DFT results

Compound & Case & Functional & Closest C-Ir separation at the solute atom [Å] & Bader partial charge of the C impurity atom [e] & C solute Voronoi volume [Å^3] \\
\hline
C impurity at the Σ9 (221)[1$\bar{1}$0] symmetric tilt grain boundary in face-centered cubic Ir & solute at its minimum-energy site, area per solute 0.89 nm² & r²SCAN & 2.01 & -0.55 & 10.9 \\